First-principles data

Calculations on GaAlNa2F8 [Amm2, No. 38] with PET-MAD-S 1.6 (machine-learned potential) (remark: doubtful: the cell and its end members may not have kept one structure) yield a ΔH_mix relative to NaAlF4 (Cmcm) and NaGaF4 (Cmcm) of 3.814 meV atom⁻¹. With DFT-PBEsol, we obtain for a neutral As monovacancy (VAs) (site 2 of 5) in In6PAs5 [P3m1, No. 156] (36-atom host supercell) (remark: doubtful: the moment doesn't fit the electron count, so bands are partly filled on this k-mesh) a total spin magnetic moment of the cell of 0.625 Bohr magnetons and a max. atomic spin moment ms of 0.035 Bohr magnetons. With DFT-PBE, we obtain for Ba3Zn3AsPTeO14 [P3] an E_form of -2.04 eV per atom. With PBE+D3(BJ), we obtain for MnC2O6 [P21/c] a magnetic moment per atom of 0.33 μ_B/atom. Calculations on the (110) surface plane of rock-salt scandium bismuthide [Fm-3m, No. 225] (film thickness 10.5 Å) with DFT-PBEsol yield a mean distance to the closest neighbouring atom of 2.928 Å, a film thickness t from the outermost nuclear positions of 8.923 Å and a smallest interatomic separation of 2.851 Å. Calculations on the (010) surface plane of TiHfSi2 [P2_1/m, No. 11] (film thickness 7.4 Å) with DFT-PBEsol yield a work function φ of 3.83 eV. With DFT-PBE, we obtain for the (010) surface plane of W4Ti [Fmmm, No. 69] (film thickness 6.7 Å) a N(E) within ~0.2 eV of EF of 1.084 states/eV per atom. Calculations on the (010) surface of Ga3AlPAs3 [Cm] (6.0 Å film) with DFT-PBEsol yield a VBM depth below vacuum of 5.19 eV. With DFT-PBEsol, we obtain for the (001) surface plane of orthorhombic gadolinium scandate (film thickness 5.4 Å) a mean distance to the closest neighbouring atom of 2.061 Å, a film thickness t from the outermost nuclear positions of 4.292 Å and a smallest interatomic separation of 1.987 Å. Calculations on Br substituting for Te (site 2 of 4) in TaW3Se4Te4 [P3m1] (1 in 12) with rVV10 yield a substitution energy of 0.41 eV. With optB88-vdW, we obtain for neutral Fe on the Zn site (FeZn) in zinc ferrite [I4_1/amd, No. 141] (28-atom host supercell) (remark: doubtful: the moment doesn't fit the electron count, so bands are partly filled on this k-mesh) a total spin magnetic moment of the cell of 5.065 Bohr magnetons and a max. atomic spin moment ms of 3.770 Bohr magnetons. With DFT (r2SCAN), we obtain for N at the B position (NB) (site 3 of 3) in hP12-tungsten diboride [P6_3/mmc, No. 194] (4.17% N-doped) a lattice parameter a of 2.968 Å, a lattice constant c of 14.49 Å, an average bond length at the dopant site (3 nearest neighbors) of 1.605 Å and a relative variation of the volume per atom of 0.677 %.